Compound	Case	Functional	¹¹B nuclear quadrupole coupling eQV_zz/h [MHz]	EFG asymmetry (Vxx − Vyy)/Vzz	Voronoi atomic spin population ρ [electrons]	Site-projected net spin of s character (PAW sphere) [electrons]	l = 1 component of the spin population in the atom's PAW sphere [electrons]
zinc blende BN	nitrogen–boron divacancy, charge +1, spin 1/2, about Cs symmetry, nucleus: B with 4 N at 1.52 to 1.59 Å, 1.52 Å from the atom with the most spin	HSE06	0.43	0.26	-0.008	-0.004	-0.013